Computed values

| compound | symmetry | method | calculated TASK lowest direct band gap minus fundamental band gap [eV] |
|---|---|---|---|
| tetragonal Ga₄AlAs₅ | I-4 | TASK | 0.00 |